{"formula": "tetragonal Au2Fe3", "sg": "I4/mmm", "case": "197Au Mössbauer spectrum", "xc": "DFT-r2SCAN", "gold quadrupole splitting Δ [mm/s]": -0.57, "principal component of the electric field gradient at the gold site [×10²¹ V/m²]": -5.34, "quadrupole asymmetry parameter for gold": 0.11}
{"formula": "Y2RuIrGa", "sg": "Imm2", "case": "193Ir Mössbauer spectrum", "xc": "DFT-r2SCAN", "iridium quadrupole splitting Δ [mm/s]": -6.10, "principal component of the electric field gradient at the iridium site [×10²¹ V/m²]": -37.9, "quadrupole asymmetry parameter for iridium": 0.51}
{"formula": "CuAgAu2", "sg": "P4/mmm", "case": "197Au Mössbauer spectrum", "xc": "DFT-r2SCAN", "gold quadrupole splitting Δ [mm/s]": 0.61, "principal component of the electric field gradient at the gold site [×10²¹ V/m²]": 5.77, "quadrupole asymmetry parameter for gold": 0.00}
{"formula": "tetragonal Au2PtZn", "sg": "P4/mmm", "case": "197Au Mössbauer spectrum", "xc": "DFT-r2SCAN", "gold quadrupole splitting Δ [mm/s]": 1.70, "principal component of the electric field gradient at the gold site [×10²¹ V/m²]": 14.1, "quadrupole asymmetry parameter for gold": 0.95}
{"formula": "Ba7IrAu3", "sg": "Cm", "case": "193Ir Mössbauer spectrum", "xc": "DFT-r2SCAN", "iridium quadrupole splitting Δ [mm/s]": 1.16, "principal component of the electric field gradient at the iridium site [×10²¹ V/m²]": 6.51, "quadrupole asymmetry parameter for iridium": 0.99}
{"formula": "orthorhombic AuCa2Sb", "sg": "Amm2", "case": "197Au Mössbauer spectrum", "xc": "r2SCAN+rVV10", "gold quadrupole splitting Δ [mm/s]": 3.97, "principal component of the electric field gradient at the gold site [×10²¹ V/m²]": 37.1, "quadrupole asymmetry parameter for gold": 0.22}
{"formula": "tetragonal Ag4AuLi4", "sg": "I4/mmm", "case": "197Au Mössbauer spectrum", "xc": "DFT-r2SCAN", "gold quadrupole splitting Δ [mm/s]": 2.85, "principal component of the electric field gradient at the gold site [×10²¹ V/m²]": 26.9, "quadrupole asymmetry parameter for gold": 0.00}
{"formula": "rhombohedral AuCoS2", "sg": "R-3m", "case": "197Au Mössbauer spectrum", "xc": "DFT-r2SCAN", "gold quadrupole splitting Δ [mm/s]": -4.84, "principal component of the electric field gradient at the gold site [×10²¹ V/m²]": -45.6, "quadrupole asymmetry parameter for gold": 0.00}
{"formula": "orthorhombic As2AuBa", "sg": "Cmcm", "case": "197Au Mössbauer spectrum", "xc": "r2SCAN+rVV10", "gold quadrupole splitting Δ [mm/s]": -0.40, "principal component of the electric field gradient at the gold site [×10²¹ V/m²]": -3.79, "quadrupole asymmetry parameter for gold": 0.22}
{"formula": "tetragonal AuBr4Fe", "sg": "P-42c", "case": "197Au Mössbauer spectrum", "xc": "r2SCAN+rVV10", "gold quadrupole splitting Δ [mm/s]": -0.18, "principal component of the electric field gradient at the gold site [×10²¹ V/m²]": -1.73, "quadrupole asymmetry parameter for gold": 0.00}
{"formula": "Ag4Au", "sg": "C2/m", "case": "197Au Mössbauer spectrum", "xc": "DFT-r2SCAN", "gold quadrupole splitting Δ [mm/s]": -0.59, "principal component of the electric field gradient at the gold site [×10²¹ V/m²]": -5.53, "quadrupole asymmetry parameter for gold": 0.09}
{"formula": "tetragonal AuBaF4", "sg": "I4/mcm", "case": "197Au Mössbauer spectrum", "xc": "DFT-r2SCAN", "gold quadrupole splitting Δ [mm/s]": 0.30, "principal component of the electric field gradient at the gold site [×10²¹ V/m²]": 2.77, "quadrupole asymmetry parameter for gold": 0.34}
{"formula": "monoclinic Ir2Mg8Ni", "sg": "C2/m", "case": "193Ir Mössbauer spectrum", "xc": "DFT-r2SCAN", "iridium quadrupole splitting Δ [mm/s]": 0.86, "principal component of the electric field gradient at the iridium site [×10²¹ V/m²]": 4.99, "quadrupole asymmetry parameter for iridium": 0.87}
{"formula": "monoclinic Au2Ca8In", "sg": "C2/m", "case": "197Au Mössbauer spectrum", "xc": "DFT-r2SCAN", "gold quadrupole splitting Δ [mm/s]": -0.61, "principal component of the electric field gradient at the gold site [×10²¹ V/m²]": -5.54, "quadrupole asymmetry parameter for gold": 0.46}
{"formula": "tetragonal Au2GaYZn", "sg": "I-4m2", "case": "197Au Mössbauer spectrum", "xc": "DFT-r2SCAN", "gold quadrupole splitting Δ [mm/s]": -2.28, "principal component of the electric field gradient at the gold site [×10²¹ V/m²]": -21.5, "quadrupole asymmetry parameter for gold": 0.04}
{"formula": "rhombohedral Al7Au3Er", "sg": "R-3c", "case": "197Au Mössbauer spectrum", "xc": "DFT-r2SCAN", "gold quadrupole splitting Δ [mm/s]": -0.71, "principal component of the electric field gradient at the gold site [×10²¹ V/m²]": -6.00, "quadrupole asymmetry parameter for gold": 0.84}
{"formula": "orthorhombic IrNiRhSc", "sg": "Pmmm", "case": "193Ir Mössbauer spectrum", "xc": "DFT-r2SCAN", "iridium quadrupole splitting Δ [mm/s]": -2.05, "principal component of the electric field gradient at the iridium site [×10²¹ V/m²]": -13.1, "quadrupole asymmetry parameter for iridium": 0.29}
{"formula": "IrAgZn6", "sg": "Pmm2", "case": "193Ir Mössbauer spectrum", "xc": "DFT-r2SCAN", "iridium quadrupole splitting Δ [mm/s]": 1.20, "principal component of the electric field gradient at the iridium site [×10²¹ V/m²]": 7.16, "quadrupole asymmetry parameter for iridium": 0.73}
{"formula": "orthorhombic AsIrMg", "sg": "Pnma", "case": "193Ir Mössbauer spectrum", "xc": "DFT-r2SCAN", "iridium quadrupole splitting Δ [mm/s]": 2.46, "principal component of the electric field gradient at the iridium site [×10²¹ V/m²]": 14.5, "quadrupole asymmetry parameter for iridium": 0.78}
{"formula": "hexagonal AuGaSc", "sg": "P-6m2", "case": "197Au Mössbauer spectrum", "xc": "DFT-r2SCAN", "gold quadrupole splitting Δ [mm/s]": 3.67, "principal component of the electric field gradient at the gold site [×10²¹ V/m²]": 34.6, "quadrupole asymmetry parameter for gold": 0.00}
{"formula": "orthorhombic CdIrLa", "sg": "Cmcm", "case": "193Ir Mössbauer spectrum", "xc": "DFT-r2SCAN", "iridium quadrupole splitting Δ [mm/s]": 4.11, "principal component of the electric field gradient at the iridium site [×10²¹ V/m²]": 24.2, "quadrupole asymmetry parameter for iridium": 0.80}
{"formula": "tetragonal CrGaIrO6", "sg": "P42nm", "case": "193Ir Mössbauer spectrum", "xc": "DFT-r2SCAN", "iridium quadrupole splitting Δ [mm/s]": -5.25, "principal component of the electric field gradient at the iridium site [×10²¹ V/m²]": -31.1, "quadrupole asymmetry parameter for iridium": 0.77}
{"formula": "Y4IrCl5", "sg": "C2/m", "case": "193Ir Mössbauer spectrum", "xc": "r2SCAN+rVV10", "iridium quadrupole splitting Δ [mm/s]": 4.84, "principal component of the electric field gradient at the iridium site [×10²¹ V/m²]": 31.2, "quadrupole asymmetry parameter for iridium": 0.17}
{"formula": "tetragonal GaHfIrPd", "sg": "I-4m2", "case": "193Ir Mössbauer spectrum", "xc": "DFT-r2SCAN", "iridium quadrupole splitting Δ [mm/s]": -1.96, "principal component of the electric field gradient at the iridium site [×10²¹ V/m²]": -12.7, "quadrupole asymmetry parameter for iridium": 0.00}
{"formula": "BaAuInGa2", "sg": "Imm2", "case": "197Au Mössbauer spectrum", "xc": "DFT-r2SCAN", "gold quadrupole splitting Δ [mm/s]": -0.83, "principal component of the electric field gradient at the gold site [×10²¹ V/m²]": -7.80, "quadrupole asymmetry parameter for gold": 0.13}
{"formula": "monoclinic AuF6O3Ru2", "sg": "Cm", "case": "197Au Mössbauer spectrum", "xc": "DFT-r2SCAN", "gold quadrupole splitting Δ [mm/s]": -0.71, "principal component of the electric field gradient at the gold site [×10²¹ V/m²]": -6.55, "quadrupole asymmetry parameter for gold": 0.31}
{"formula": "Rh2Ir", "sg": "Immm", "case": "193Ir Mössbauer spectrum", "xc": "DFT-r2SCAN", "iridium quadrupole splitting Δ [mm/s]": -0.51, "principal component of the electric field gradient at the iridium site [×10²¹ V/m²]": -3.27, "quadrupole asymmetry parameter for iridium": 0.21}
{"formula": "NaBi2IrO6", "sg": "P21/c", "case": "193Ir Mössbauer spectrum", "xc": "DFT-r2SCAN", "iridium quadrupole splitting Δ [mm/s]": 0.59, "principal component of the electric field gradient at the iridium site [×10²¹ V/m²]": 3.51, "quadrupole asymmetry parameter for iridium": 0.76}
{"formula": "orthorhombic AuBa2F6", "sg": "Cmce", "case": "197Au Mössbauer spectrum", "xc": "DFT-r2SCAN", "gold quadrupole splitting Δ [mm/s]": 0.65, "principal component of the electric field gradient at the gold site [×10²¹ V/m²]": 5.84, "quadrupole asymmetry parameter for gold": 0.57}
{"formula": "tetragonal AuPdZn5", "sg": "P4/mmm", "case": "197Au Mössbauer spectrum", "xc": "DFT-r2SCAN", "gold quadrupole splitting Δ [mm/s]": 2.05, "principal component of the electric field gradient at the gold site [×10²¹ V/m²]": 19.3, "quadrupole asymmetry parameter for gold": 0.00}
{"formula": "tetragonal Ag4Au4In", "sg": "I4/mmm", "case": "197Au Mössbauer spectrum", "xc": "DFT-r2SCAN", "gold quadrupole splitting Δ [mm/s]": -0.24, "principal component of the electric field gradient at the gold site [×10²¹ V/m²]": -2.24, "quadrupole asymmetry parameter for gold": 0.31}
{"formula": "orthorhombic IrMoNb6", "sg": "Amm2", "case": "193Ir Mössbauer spectrum", "xc": "DFT-r2SCAN", "iridium quadrupole splitting Δ [mm/s]": 0.63, "principal component of the electric field gradient at the iridium site [×10²¹ V/m²]": 3.81, "quadrupole asymmetry parameter for iridium": 0.65}